Relaxed structures from a DFT study of an adlayer of chd on Rh(100)

They can include metastable forms and reference structures, such as a clean host or a free molecule. Learned potentials proposed many of the starting structures, and made any amorphous part.

A slab (C6H8Rh80), relaxed in rev-vdW-DF2 with the first 48 atoms held:
94
Lattice="10.7803 0 0 0 10.7803 0 0 0 27.5" pbc="T T F"
Rh 0 0 6
Rh 2.695 0 6
Rh 5.39 0 6
Rh 8.085 0 6
Rh 0 2.695 6
Rh 2.695 2.695 6
Rh 5.39 2.695 6
Rh 8.085 2.695 6
Rh 0 5.39 6
Rh 2.695 5.39 6
Rh 5.39 5.39 6
Rh 8.085 5.39 6
Rh 0 8.085 6
Rh 2.695 8.085 6
Rh 5.39 8.085 6
Rh 8.085 8.085 6
Rh 1.347 1.347 7.906
Rh 4.043 1.347 7.906
Rh 6.738 1.347 7.906
Rh 9.433 1.347 7.906
Rh 1.347 4.043 7.906
Rh 4.043 4.043 7.906
Rh 6.738 4.043 7.906
Rh 9.433 4.043 7.906
Rh 1.347 6.738 7.906
Rh 4.043 6.738 7.906
Rh 6.738 6.738 7.906
Rh 9.433 6.738 7.906
Rh 1.347 9.433 7.906
Rh 4.043 9.433 7.906
Rh 6.738 9.433 7.906
Rh 9.433 9.433 7.906
Rh 0 0 9.811
Rh 2.695 0 9.811
Rh 5.39 0 9.811
Rh 8.085 0 9.811
Rh 0 2.695 9.811
Rh 2.695 2.695 9.811
Rh 5.39 2.695 9.811
Rh 8.085 2.695 9.811
Rh 0 5.39 9.811
Rh 2.695 5.39 9.811
Rh 5.39 5.39 9.811
Rh 8.085 5.39 9.811
Rh 0 8.085 9.811
Rh 2.695 8.085 9.811
Rh 5.39 8.085 9.811
Rh 8.085 8.085 9.811
Rh 1.347 1.346 11.738
Rh 4.045 1.348 11.73
Rh 6.746 1.337 11.742
Rh 9.433 1.346 11.747
Rh 1.354 4.041 11.723
Rh 4.044 4.042 11.725
Rh 6.737 4.042 11.729
Rh 9.432 4.045 11.726
Rh 1.348 6.738 11.726
Rh 4.047 6.735 11.726
Rh 6.74 6.744 11.741
Rh 9.424 6.742 11.738
Rh 1.339 9.434 11.743
Rh 4.041 9.433 11.728
Rh 6.743 9.431 11.749
Rh 9.431 9.437 11.745
Rh 5.365 0.002 13.548
Rh 0.01 2.709 13.546
Rh 8.082 2.721 13.544
Rh 0.004 5.373 13.54
Rh 2.709 8.082 13.545
Rh 2.694 -0.001 13.557
Rh 10.772 0.004 13.636
Rh 2.7 2.695 13.554
Rh 5.389 2.696 13.555
Rh 2.696 5.391 13.554
Rh 5.393 5.388 13.555
Rh 8.088 5.39 13.553
Rh 0.025 8.067 13.565
Rh 5.38 8.079 13.553
Rh 8.107 8.091 13.649
Rh 8.075 0.021 13.651
H 10.542 7.629 15.384
C 8.862 0.181 15.68
C 8.487 8.467 15.724
C 7.986 9.831 15.717
C 10.312 10.756 15.713
H 0.087 0.871 16.033
H 8.468 1.157 15.986
H 6.94 9.982 15.997
H 7.785 7.734 16.143
C 9.933 8.255 16.138
H 1.016 9.333 16.43
C 10.714 9.52 16.507
H 9.96 7.534 16.975
H 10.508 9.754 17.572

A slab (C6H8Rh80), relaxed in rev-vdW-DF2 with the first 48 atoms held:
94
Lattice="10.7803 0 0 0 10.7803 0 0 0 27.5" pbc="T T F"
Rh 0 0 6
Rh 2.695 0 6
Rh 5.39 0 6
Rh 8.085 0 6
Rh 0 2.695 6
Rh 2.695 2.695 6
Rh 5.39 2.695 6
Rh 8.085 2.695 6
Rh 0 5.39 6
Rh 2.695 5.39 6
Rh 5.39 5.39 6
Rh 8.085 5.39 6
Rh 0 8.085 6
Rh 2.695 8.085 6
Rh 5.39 8.085 6
Rh 8.085 8.085 6
Rh 1.347 1.347 7.906
Rh 4.043 1.347 7.906
Rh 6.738 1.347 7.906
Rh 9.433 1.347 7.906
Rh 1.347 4.043 7.906
Rh 4.043 4.043 7.906
Rh 6.738 4.043 7.906
Rh 9.433 4.043 7.906
Rh 1.347 6.738 7.906
Rh 4.043 6.738 7.906
Rh 6.738 6.738 7.906
Rh 9.433 6.738 7.906
Rh 1.347 9.433 7.906
Rh 4.043 9.433 7.906
Rh 6.738 9.433 7.906
Rh 9.433 9.433 7.906
Rh 0 0 9.811
Rh 2.695 0 9.811
Rh 5.39 0 9.811
Rh 8.085 0 9.811
Rh 0 2.695 9.811
Rh 2.695 2.695 9.811
Rh 5.39 2.695 9.811
Rh 8.085 2.695 9.811
Rh 0 5.39 9.811
Rh 2.695 5.39 9.811
Rh 5.39 5.39 9.811
Rh 8.085 5.39 9.811
Rh 0 8.085 9.811
Rh 2.695 8.085 9.811
Rh 5.39 8.085 9.811
Rh 8.085 8.085 9.811
Rh 1.349 1.348 11.741
Rh 4.046 1.347 11.732
Rh 9.428 1.342 11.733
Rh 6.739 1.351 11.74
Rh 4.04 4.043 11.735
Rh 6.737 4.042 11.74
Rh 9.434 4.043 11.726
Rh 1.349 6.736 11.74
Rh 4.047 6.739 11.731
Rh 6.738 6.734 11.739
Rh 9.428 6.742 11.733
Rh 1.351 9.432 11.729
Rh 4.044 9.433 11.728
Rh 6.734 9.433 11.728
Rh 9.429 9.431 11.729
Rh 1.345 4.043 11.757
Rh 0.004 8.096 13.547
Rh 0.003 10.765 13.547
Rh 5.392 0.001 13.556
Rh 2.711 2.691 13.562
Rh 5.384 2.694 13.557
Rh 8.109 2.71 13.609
Rh 10.762 2.667 13.592
Rh 2.707 5.396 13.558
Rh 5.382 5.392 13.556
Rh 8.113 5.373 13.605
Rh 10.772 5.416 13.604
Rh 2.699 8.086 13.554
Rh 5.392 8.085 13.556
Rh 8.077 8.095 13.552
Rh 2.697 10.779 13.555
Rh 8.078 10.768 13.552
C 10.182 2.635 15.643
C 8.882 3.311 15.577
C 8.863 4.776 15.561
C 10.165 5.462 15.644
H 10.089 1.565 15.881
H 1.522 3.041 15.873
H 10.057 6.535 15.863
H 8.021 2.811 16.053
H 7.998 5.256 16.05
C 0.565 3.295 16.377
H 1.411 5.309 16.392
C 0.436 4.815 16.534
H 0.642 2.819 17.373
H 0.131 5.043 17.575

A slab (C6H8Rh80), relaxed in rev-vdW-DF2 with the first 48 atoms held:
94
Lattice="10.7803 0 0 0 10.7803 0 0 0 27.5" pbc="T T F"
Rh 0 0 6
Rh 2.695 0 6
Rh 5.39 0 6
Rh 8.085 0 6
Rh 0 2.695 6
Rh 2.695 2.695 6
Rh 5.39 2.695 6
Rh 8.085 2.695 6
Rh 0 5.39 6
Rh 2.695 5.39 6
Rh 5.39 5.39 6
Rh 8.085 5.39 6
Rh 0 8.085 6
Rh 2.695 8.085 6
Rh 5.39 8.085 6
Rh 8.085 8.085 6
Rh 1.347 1.347 7.906
Rh 4.043 1.347 7.906
Rh 6.738 1.347 7.906
Rh 9.433 1.347 7.906
Rh 1.347 4.043 7.906
Rh 4.043 4.043 7.906
Rh 6.738 4.043 7.906
Rh 9.433 4.043 7.906
Rh 1.347 6.738 7.906
Rh 4.043 6.738 7.906
Rh 6.738 6.738 7.906
Rh 9.433 6.738 7.906
Rh 1.347 9.433 7.906
Rh 4.043 9.433 7.906
Rh 6.738 9.433 7.906
Rh 9.433 9.433 7.906
Rh 0 0 9.811
Rh 2.695 0 9.811
Rh 5.39 0 9.811
Rh 8.085 0 9.811
Rh 0 2.695 9.811
Rh 2.695 2.695 9.811
Rh 5.39 2.695 9.811
Rh 8.085 2.695 9.811
Rh 0 5.39 9.811
Rh 2.695 5.39 9.811
Rh 5.39 5.39 9.811
Rh 8.085 5.39 9.811
Rh 0 8.085 9.811
Rh 2.695 8.085 9.811
Rh 5.39 8.085 9.811
Rh 8.085 8.085 9.811
Rh 1.349 1.347 11.729
Rh 4.041 1.347 11.725
Rh 6.732 1.346 11.723
Rh 9.434 1.35 11.726
Rh 1.345 4.049 11.741
Rh 4.038 4.04 11.727
Rh 6.737 4.043 11.726
Rh 9.442 4.048 11.738
Rh 1.343 6.735 11.749
Rh 4.045 6.738 11.728
Rh 6.746 6.74 11.742
Rh 9.434 6.741 11.745
Rh 1.34 9.422 11.742
Rh 4.041 9.433 11.73
Rh 6.738 9.431 11.739
Rh 9.433 9.431 11.746
Rh 0.004 0.025 13.544
Rh 8.076 0.014 13.546
Rh 8.081 2.679 13.54
Rh 5.376 5.387 13.545
Rh 2.721 8.087 13.547
Rh 2.696 0.001 13.555
Rh 5.386 0 13.554
Rh 2.692 2.693 13.555
Rh 5.389 2.696 13.554
Rh 10.778 2.694 13.553
Rh 2.705 5.384 13.553
Rh 8.059 5.373 13.565
Rh 0.009 8.106 13.647
Rh 5.392 8.084 13.557
Rh 8.096 8.091 13.636
Rh 10.756 5.394 13.652
H 8.29 4.949 15.389
C 10.362 5.751 15.727
C 0.106 7.104 15.715
C 8.576 8.071 15.711
C 10.03 8.251 15.679
H 1.156 7.239 15.986
H 8.038 8.977 16.028
H 10.443 9.218 15.994
H 0.271 5.005 16.146
C 8.912 5.565 16.141
H 7.069 6.675 16.433
C 8.153 6.844 16.508
H 8.874 4.846 16.98
H 8.365 7.077 17.572

A slab (C6H8Rh80), relaxed in rev-vdW-DF2 with the first 48 atoms held:
94
Lattice="10.7803 0 0 0 10.7803 0 0 0 27.5" pbc="T T F"
Rh 0 0 6
Rh 2.695 0 6
Rh 5.39 0 6
Rh 8.085 0 6
Rh 0 2.695 6
Rh 2.695 2.695 6
Rh 5.39 2.695 6
Rh 8.085 2.695 6
Rh 0 5.39 6
Rh 2.695 5.39 6
Rh 5.39 5.39 6
Rh 8.085 5.39 6
Rh 0 8.085 6
Rh 2.695 8.085 6
Rh 5.39 8.085 6
Rh 8.085 8.085 6
Rh 1.347 1.347 7.906
Rh 4.043 1.347 7.906
Rh 6.738 1.347 7.906
Rh 9.433 1.347 7.906
Rh 1.347 4.043 7.906
Rh 4.043 4.043 7.906
Rh 6.738 4.043 7.906
Rh 9.433 4.043 7.906
Rh 1.347 6.738 7.906
Rh 4.043 6.738 7.906
Rh 6.738 6.738 7.906
Rh 9.433 6.738 7.906
Rh 1.347 9.433 7.906
Rh 4.043 9.433 7.906
Rh 6.738 9.433 7.906
Rh 9.433 9.433 7.906
Rh 0 0 9.811
Rh 2.695 0 9.811
Rh 5.39 0 9.811
Rh 8.085 0 9.811
Rh 0 2.695 9.811
Rh 2.695 2.695 9.811
Rh 5.39 2.695 9.811
Rh 8.085 2.695 9.811
Rh 0 5.39 9.811
Rh 2.695 5.39 9.811
Rh 5.39 5.39 9.811
Rh 8.085 5.39 9.811
Rh 0 8.085 9.811
Rh 2.695 8.085 9.811
Rh 5.39 8.085 9.811
Rh 8.085 8.085 9.811
Rh 4.03 1.34 11.739
Rh 9.448 1.337 11.744
Rh 6.739 1.351 11.724
Rh 1.348 4.04 11.732
Rh 4.045 4.048 11.724
Rh 6.739 4.046 11.723
Rh 9.435 4.039 11.731
Rh 1.348 6.747 11.734
Rh 6.736 6.734 11.721
Rh 9.438 6.744 11.73
Rh 4.035 6.751 11.734
Rh 4.041 9.437 11.738
Rh 6.734 9.435 11.726
Rh 9.43 9.434 11.732
Rh 1.349 1.336 11.757
Rh 1.347 9.429 11.753
Rh 5.4 0.005 13.542
Rh 8.07 0.002 13.541
Rh 2.714 2.722 13.544
Rh 5.397 2.701 13.548
Rh 5.407 8.083 13.548
Rh 8.067 8.082 13.547
Rh 8.077 2.697 13.55
Rh 10.774 2.715 13.565
Rh 0.001 5.394 13.55
Rh 2.695 5.389 13.55
Rh 5.392 5.391 13.554
Rh 8.085 5.389 13.554
Rh 2.725 8.047 13.59
Rh 10.743 8.047 13.576
Rh 10.735 0.023 13.677
Rh 2.731 0.056 13.69
C 2.097 9.618 15.426
C 0.633 9.648 15.474
H 0.533 2.158 15.609
H 2.586 8.622 15.59
H 0.113 8.685 15.672
C 2.838 0.01 15.804
C 10.716 0.077 15.799
H 3.888 10.63 16.077
H 9.677 10.745 16.126
C 0.659 1.297 16.326
H 2.697 2.05 16.482
C 2.156 1.096 16.604
H 0.151 1.647 17.241
H 2.279 0.812 17.668

A slab (C12H16Rh80), relaxed in rev-vdW-DF2 with the first 48 atoms held:
108
Lattice="10.7803 0 0 0 10.7803 0 0 0 27.5" pbc="T T F"
Rh 0 0 6
Rh 2.695 0 6
Rh 5.39 0 6
Rh 8.085 0 6
Rh 0 2.695 6
Rh 2.695 2.695 6
Rh 5.39 2.695 6
Rh 8.085 2.695 6
Rh 0 5.39 6
Rh 2.695 5.39 6
Rh 5.39 5.39 6
Rh 8.085 5.39 6
Rh 0 8.085 6
Rh 2.695 8.085 6
Rh 5.39 8.085 6
Rh 8.085 8.085 6
Rh 1.347 1.347 7.906
Rh 4.043 1.347 7.906
Rh 6.738 1.347 7.906
Rh 9.433 1.347 7.906
Rh 1.347 4.043 7.906
Rh 4.043 4.043 7.906
Rh 6.738 4.043 7.906
Rh 9.433 4.043 7.906
Rh 1.347 6.738 7.906
Rh 4.043 6.738 7.906
Rh 6.738 6.738 7.906
Rh 9.433 6.738 7.906
Rh 1.347 9.433 7.906
Rh 4.043 9.433 7.906
Rh 6.738 9.433 7.906
Rh 9.433 9.433 7.906
Rh 0 0 9.811
Rh 2.695 0 9.811
Rh 5.39 0 9.811
Rh 8.085 0 9.811
Rh 0 2.695 9.811
Rh 2.695 2.695 9.811
Rh 5.39 2.695 9.811
Rh 8.085 2.695 9.811
Rh 0 5.39 9.811
Rh 2.695 5.39 9.811
Rh 5.39 5.39 9.811
Rh 8.085 5.39 9.811
Rh 0 8.085 9.811
Rh 2.695 8.085 9.811
Rh 5.39 8.085 9.811
Rh 8.085 8.085 9.811
Rh 1.349 1.348 11.733
Rh 6.737 1.343 11.719
Rh 4.035 1.353 11.741
Rh 9.441 1.354 11.742
Rh 1.348 4.047 11.719
Rh 4.05 4.037 11.741
Rh 6.737 4.042 11.733
Rh 9.425 4.036 11.742
Rh 1.347 6.73 11.75
Rh 4.039 6.735 11.736
Rh 6.737 6.746 11.728
Rh 9.435 6.735 11.737
Rh 1.348 9.425 11.728
Rh 4.046 9.435 11.736
Rh 6.738 9.44 11.75
Rh 9.43 9.435 11.737
Rh 5.401 5.406 13.547
Rh 8.07 5.403 13.547
Rh 0.016 10.767 13.547
Rh 2.684 10.764 13.547
Rh 5.365 0.009 13.606
Rh 8.113 0.018 13.594
Rh 0.029 2.723 13.603
Rh 2.666 2.727 13.598
Rh 5.419 2.663 13.598
Rh 8.056 2.667 13.603
Rh 2.72 5.381 13.606
Rh 10.753 5.372 13.594
Rh 2.699 8.093 13.556
Rh 5.386 8.078 13.556
Rh 8.088 8.072 13.559
Rh 10.778 8.098 13.559
C 5.319 0.628 15.64
C 8.142 0.612 15.639
C 6.001 1.935 15.56
C 7.468 1.917 15.577
C 0.617 3.473 15.577
C 2.085 3.455 15.56
C 2.767 4.762 15.639
C 10.724 4.779 15.639
H 4.244 0.73 15.857
H 9.213 0.701 15.875
H 3.841 4.66 15.856
H 9.653 4.689 15.875
H 0.344 6.895 15.904
H 7.738 9.275 15.899
H 0.125 2.618 16.072
H 2.557 2.597 16.07
H 5.529 2.793 16.07
H 7.96 2.772 16.072
C 0.601 5.932 16.393
H 2.614 6.781 16.407
H 5.471 9.391 16.411
C 7.484 10.237 16.392
C 2.122 5.804 16.544
C 5.964 10.367 16.546
H 0.128 5.99 17.393
H 7.959 10.176 17.39
H 2.353 5.491 17.583
H 5.735 10.684 17.584

A slab (C12H16Rh80), relaxed in rev-vdW-DF2 with the first 48 atoms held:
108
Lattice="10.7803 0 0 0 10.7803 0 0 0 27.5" pbc="T T F"
Rh 0 0 6
Rh 2.695 0 6
Rh 5.39 0 6
Rh 8.085 0 6
Rh 0 2.695 6
Rh 2.695 2.695 6
Rh 5.39 2.695 6
Rh 8.085 2.695 6
Rh 0 5.39 6
Rh 2.695 5.39 6
Rh 5.39 5.39 6
Rh 8.085 5.39 6
Rh 0 8.085 6
Rh 2.695 8.085 6
Rh 5.39 8.085 6
Rh 8.085 8.085 6
Rh 1.347 1.347 7.906
Rh 4.043 1.347 7.906
Rh 6.738 1.347 7.906
Rh 9.433 1.347 7.906
Rh 1.347 4.043 7.906
Rh 4.043 4.043 7.906
Rh 6.738 4.043 7.906
Rh 9.433 4.043 7.906
Rh 1.347 6.738 7.906
Rh 4.043 6.738 7.906
Rh 6.738 6.738 7.906
Rh 9.433 6.738 7.906
Rh 1.347 9.433 7.906
Rh 4.043 9.433 7.906
Rh 6.738 9.433 7.906
Rh 9.433 9.433 7.906
Rh 0 0 9.811
Rh 2.695 0 9.811
Rh 5.39 0 9.811
Rh 8.085 0 9.811
Rh 0 2.695 9.811
Rh 2.695 2.695 9.811
Rh 5.39 2.695 9.811
Rh 8.085 2.695 9.811
Rh 0 5.39 9.811
Rh 2.695 5.39 9.811
Rh 5.39 5.39 9.811
Rh 8.085 5.39 9.811
Rh 0 8.085 9.811
Rh 2.695 8.085 9.811
Rh 5.39 8.085 9.811
Rh 8.085 8.085 9.811
Rh 6.738 1.346 11.739
Rh 1.344 1.356 11.724
Rh 4.037 1.352 11.728
Rh 9.436 1.356 11.737
Rh 1.347 4.044 11.739
Rh 4.048 4.038 11.728
Rh 6.741 4.035 11.724
Rh 9.43 4.035 11.737
Rh 1.348 6.721 11.745
Rh 4.028 6.731 11.74
Rh 6.737 6.743 11.719
Rh 9.449 6.725 11.73
Rh 1.349 9.428 11.719
Rh 4.057 9.44 11.74
Rh 6.737 9.45 11.745
Rh 9.417 9.445 11.73
Rh 2.679 0.002 13.535
Rh 5.407 5.388 13.535
Rh 8.074 5.396 13.535
Rh 8.096 8.062 13.534
Rh 10.77 8.108 13.534
Rh 0.011 10.775 13.535
Rh 2.712 2.661 13.562
Rh 5.373 2.73 13.562
Rh 8.096 2.731 13.578
Rh 10.77 2.659 13.578
Rh 2.691 8.105 13.556
Rh 5.394 8.065 13.556
Rh 2.742 5.416 13.682
Rh 10.746 5.446 13.691
Rh 8.119 10.724 13.691
Rh 5.343 10.755 13.682
C 7.484 1.137 15.437
C 0.601 4.253 15.437
C 6.021 1.108 15.482
C 2.064 4.282 15.482
H 7.97 2.134 15.593
H 0.115 3.257 15.593
H 2.18 7.576 15.625
H 5.906 8.595 15.624
H 5.503 2.073 15.671
H 2.582 3.317 15.671
C 10.639 5.428 15.804
C 2.764 5.492 15.802
C 5.322 10.678 15.802
C 8.226 10.742 15.804
H 4.281 0.009 16.126
H 9.277 0.118 16.077
H 9.588 5.272 16.077
H 3.804 5.381 16.126
C 2.042 6.712 16.334
C 6.043 9.459 16.334
H 0.007 7.476 16.452
H 8.078 8.694 16.453
C 0.54 6.52 16.599
C 7.545 9.651 16.599
H 2.543 7.048 17.26
H 5.542 9.122 17.26
H 0.404 6.254 17.667
H 7.681 9.917 17.667

A slab (C12H16Rh80), relaxed in rev-vdW-DF2 with the first 48 atoms held:
108
Lattice="10.7803 0 0 0 10.7803 0 0 0 27.5" pbc="T T F"
Rh 0 0 6
Rh 2.695 0 6
Rh 5.39 0 6
Rh 8.085 0 6
Rh 0 2.695 6
Rh 2.695 2.695 6
Rh 5.39 2.695 6
Rh 8.085 2.695 6
Rh 0 5.39 6
Rh 2.695 5.39 6
Rh 5.39 5.39 6
Rh 8.085 5.39 6
Rh 0 8.085 6
Rh 2.695 8.085 6
Rh 5.39 8.085 6
Rh 8.085 8.085 6
Rh 1.347 1.347 7.906
Rh 4.043 1.347 7.906
Rh 6.738 1.347 7.906
Rh 9.433 1.347 7.906
Rh 1.347 4.043 7.906
Rh 4.043 4.043 7.906
Rh 6.738 4.043 7.906
Rh 9.433 4.043 7.906
Rh 1.347 6.738 7.906
Rh 4.043 6.738 7.906
Rh 6.738 6.738 7.906
Rh 9.433 6.738 7.906
Rh 1.347 9.433 7.906
Rh 4.043 9.433 7.906
Rh 6.738 9.433 7.906
Rh 9.433 9.433 7.906
Rh 0 0 9.811
Rh 2.695 0 9.811
Rh 5.39 0 9.811
Rh 8.085 0 9.811
Rh 0 2.695 9.811
Rh 2.695 2.695 9.811
Rh 5.39 2.695 9.811
Rh 8.085 2.695 9.811
Rh 0 5.39 9.811
Rh 2.695 5.39 9.811
Rh 5.39 5.39 9.811
Rh 8.085 5.39 9.811
Rh 0 8.085 9.811
Rh 2.695 8.085 9.811
Rh 5.39 8.085 9.811
Rh 8.085 8.085 9.811
Rh 1.347 1.344 11.74
Rh 6.744 1.336 11.745
Rh 9.433 1.341 11.741
Rh 1.351 4.045 11.723
Rh 4.043 4.041 11.72
Rh 6.74 4.048 11.729
Rh 9.432 4.048 11.719
Rh 1.351 6.736 11.732
Rh 4.048 6.733 11.732
Rh 6.737 6.742 11.743
Rh 9.423 6.747 11.732
Rh 1.338 9.432 11.739
Rh 4.041 9.434 11.727
Rh 6.745 9.425 11.749
Rh 9.432 9.435 11.741
Rh 4.043 1.351 11.752
Rh 8.097 2.719 13.533
Rh 10.775 2.706 13.535
Rh 8.1 5.395 13.549
Rh 10.773 5.38 13.535
Rh 2.708 8.091 13.543
Rh 5.367 10.766 13.548
Rh 8.076 0.02 13.647
Rh 10.769 0.004 13.638
Rh 2.673 2.701 13.599
Rh 5.415 2.708 13.594
Rh 2.712 5.362 13.604
Rh 5.379 5.364 13.61
Rh 0.029 8.064 13.562
Rh 5.38 8.086 13.553
Rh 2.69 10.766 13.556
Rh 8.107 8.084 13.654
H 10.587 7.657 15.395
C 2.62 3.303 15.637
C 5.443 3.29 15.641
C 3.302 4.607 15.562
C 4.768 4.594 15.573
C 8.815 0.158 15.679
C 8.507 8.434 15.73
C 7.971 9.782 15.717
C 10.273 10.771 15.709
H 1.545 3.411 15.853
H 6.514 3.389 15.873
H 0.017 0.903 16.034
H 8.396 1.119 16
H 5.09 1.181 15.99
H 6.918 9.905 15.984
H 2.82 5.47 16.055
H 5.263 5.454 16.057
C 9.959 8.262 16.147
H 7.826 7.683 16.152
H 2.801 1.257 16.324
C 4.79 2.154 16.426
H 1.009 9.39 16.444
C 3.259 2.241 16.523
C 10.703 9.55 16.515
H 10.002 7.546 16.988
H 5.226 2.164 17.444
H 2.98 2.499 17.566
H 10.481 9.782 17.578

A slab (C12H16Rh80), relaxed in rev-vdW-DF2 with the first 48 atoms held:
108
Lattice="10.7803 0 0 0 10.7803 0 0 0 27.5" pbc="T T F"
Rh 0 0 6
Rh 2.695 0 6
Rh 5.39 0 6
Rh 8.085 0 6
Rh 0 2.695 6
Rh 2.695 2.695 6
Rh 5.39 2.695 6
Rh 8.085 2.695 6
Rh 0 5.39 6
Rh 2.695 5.39 6
Rh 5.39 5.39 6
Rh 8.085 5.39 6
Rh 0 8.085 6
Rh 2.695 8.085 6
Rh 5.39 8.085 6
Rh 8.085 8.085 6
Rh 1.347 1.347 7.906
Rh 4.043 1.347 7.906
Rh 6.738 1.347 7.906
Rh 9.433 1.347 7.906
Rh 1.347 4.043 7.906
Rh 4.043 4.043 7.906
Rh 6.738 4.043 7.906
Rh 9.433 4.043 7.906
Rh 1.347 6.738 7.906
Rh 4.043 6.738 7.906
Rh 6.738 6.738 7.906
Rh 9.433 6.738 7.906
Rh 1.347 9.433 7.906
Rh 4.043 9.433 7.906
Rh 6.738 9.433 7.906
Rh 9.433 9.433 7.906
Rh 0 0 9.811
Rh 2.695 0 9.811
Rh 5.39 0 9.811
Rh 8.085 0 9.811
Rh 0 2.695 9.811
Rh 2.695 2.695 9.811
Rh 5.39 2.695 9.811
Rh 8.085 2.695 9.811
Rh 0 5.39 9.811
Rh 2.695 5.39 9.811
Rh 5.39 5.39 9.811
Rh 8.085 5.39 9.811
Rh 0 8.085 9.811
Rh 2.695 8.085 9.811
Rh 5.39 8.085 9.811
Rh 8.085 8.085 9.811
Rh 4.041 1.348 11.724
Rh 6.732 1.349 11.727
Rh 9.433 1.347 11.718
Rh 1.348 1.355 11.726
Rh 6.736 4.048 11.735
Rh 9.433 4.038 11.724
Rh 1.353 4.055 11.738
Rh 4.043 4.056 11.725
Rh 1.351 6.738 11.735
Rh 4.043 6.735 11.749
Rh 6.739 6.735 11.729
Rh 9.436 6.743 11.723
Rh 1.36 9.424 11.743
Rh 6.722 9.421 11.746
Rh 9.432 9.442 11.748
Rh 4.04 9.415 11.751
Rh 2.695 0.021 13.536
Rh 5.376 0.017 13.548
Rh 2.707 2.698 13.544
Rh 5.376 2.702 13.545
Rh 8.104 5.394 13.545
Rh 10.763 5.396 13.545
Rh 8.098 8.07 13.543
Rh 10.771 8.079 13.543
Rh 0.022 0.013 13.605
Rh 8.059 0.02 13.591
Rh 8.097 2.674 13.602
Rh 10.762 2.673 13.598
Rh 2.66 5.34 13.595
Rh 5.435 5.345 13.58
Rh 2.655 8.136 13.695
Rh 5.439 8.109 13.68
C 3.292 6.854 15.375
C 4.756 6.896 15.432
H 2.813 5.843 15.537
C 0.066 0.648 15.637
C 8.024 0.624 15.636
C 8.695 1.929 15.573
C 10.161 1.952 15.553
H 5.283 5.93 15.628
H 4.769 10.161 15.66
C 2.537 8.001 15.806
C 5.441 8.102 15.801
H 6.955 0.721 15.875
H 1.139 0.765 15.852
H 8.468 9.291 15.87
H 10.638 2.816 16.048
H 8.194 2.787 16.052
H 1.491 7.806 16.074
H 6.475 7.981 16.141
C 4.697 9.294 16.369
C 8.687 10.249 16.386
H 10.703 9.428 16.464
H 2.654 9.986 16.641
C 10.202 10.404 16.563
C 3.213 9.037 16.674
H 5.21 9.638 17.284
H 8.199 10.163 17.377
H 10.408 10.752 17.597
H 3.127 8.667 17.716

A slab (C18H24Rh80), relaxed in rev-vdW-DF2 with the first 48 atoms held:
122
Lattice="10.7803 0 0 0 10.7803 0 0 0 27.5" pbc="T T F"
Rh 0 0 6
Rh 2.695 0 6
Rh 5.39 0 6
Rh 8.085 0 6
Rh 0 2.695 6
Rh 2.695 2.695 6
Rh 5.39 2.695 6
Rh 8.085 2.695 6
Rh 0 5.39 6
Rh 2.695 5.39 6
Rh 5.39 5.39 6
Rh 8.085 5.39 6
Rh 0 8.085 6
Rh 2.695 8.085 6
Rh 5.39 8.085 6
Rh 8.085 8.085 6
Rh 1.347 1.347 7.906
Rh 4.043 1.347 7.906
Rh 6.738 1.347 7.906
Rh 9.433 1.347 7.906
Rh 1.347 4.043 7.906
Rh 4.043 4.043 7.906
Rh 6.738 4.043 7.906
Rh 9.433 4.043 7.906
Rh 1.347 6.738 7.906
Rh 4.043 6.738 7.906
Rh 6.738 6.738 7.906
Rh 9.433 6.738 7.906
Rh 1.347 9.433 7.906
Rh 4.043 9.433 7.906
Rh 6.738 9.433 7.906
Rh 9.433 9.433 7.906
Rh 0 0 9.811
Rh 2.695 0 9.811
Rh 5.39 0 9.811
Rh 8.085 0 9.811
Rh 0 2.695 9.811
Rh 2.695 2.695 9.811
Rh 5.39 2.695 9.811
Rh 8.085 2.695 9.811
Rh 0 5.39 9.811
Rh 2.695 5.39 9.811
Rh 5.39 5.39 9.811
Rh 8.085 5.39 9.811
Rh 0 8.085 9.811
Rh 2.695 8.085 9.811
Rh 5.39 8.085 9.811
Rh 8.085 8.085 9.811
Rh 1.332 1.346 11.748
Rh 4.055 1.347 11.72
Rh 9.44 1.349 11.717
Rh 6.727 1.35 11.734
Rh 1.333 4.032 11.744
Rh 4.04 4.048 11.744
Rh 6.727 4.039 11.738
Rh 9.435 4.047 11.745
Rh 1.349 6.74 11.714
Rh 4.034 6.742 11.749
Rh 6.729 6.739 11.719
Rh 9.43 6.733 11.726
Rh 4.048 9.425 11.741
Rh 6.737 9.44 11.743
Rh 9.443 9.424 11.736
Rh 1.344 9.442 11.752
Rh 8.089 2.668 13.547
Rh 8.066 5.403 13.544
Rh 8.07 8.068 13.543
Rh 2.754 0.014 13.566
Rh 5.414 0.012 13.637
Rh 10.779 0.008 13.639
Rh 2.71 2.655 13.55
Rh 0.026 5.407 13.596
Rh 2.675 5.383 13.589
Rh 5.407 5.403 13.554
Rh 0.013 8.046 13.581
Rh 2.67 8.099 13.625
Rh 5.402 8.08 13.552
Rh 8.128 10.778 13.555
Rh 5.362 2.72 13.656
Rh 10.73 2.703 13.662
C 3.521 0.524 15.504
C 8.838 0.484 15.513
C 8.626 1.93 15.489
C 3.315 1.978 15.49
C 0.645 7.393 15.543
C 4.531 2.809 15.633
C 9.83 2.776 15.628
C 2.126 5.367 15.638
C 0.771 5.938 15.571
C 1.907 8.157 15.63
C 4.901 0.048 15.694
C 10.213 0.011 15.696
H 9.548 3.827 15.777
H 4.296 3.87 15.766
H 1.704 9.213 15.831
H 7.703 2.295 15.949
H 2.096 4.301 15.886
H 4.191 6.005 15.9
H 4.943 9.745 15.892
H 10.238 9.718 15.918
H 8.05 10.621 15.937
H 2.407 2.32 16.006
H 2.756 10.702 16.012
H 10.747 5.395 16.09
H 10.538 7.785 16.069
C 3.216 6.108 16.417
H 1.318 0.611 16.592
C 2.91 7.591 16.629
H 3.838 8.182 16.634
C 0.248 0.794 16.72
H 6.731 0.586 16.752
C 5.662 0.814 16.771
C 5.417 2.331 16.773
C 10.737 2.301 16.756
H 0.879 2.899 16.804
H 6.348 2.916 16.814
H 3.345 5.604 17.395
H 2.453 7.725 17.632
H 0 0.357 17.708
H 5.303 0.395 17.733
H 10.194 2.54 17.693
H 4.875 2.605 17.701
